Computed values

NbCr2Si6 (space group C222) by DFT (r2SCAN) -> formation energy from the elements -0.27 eV per atom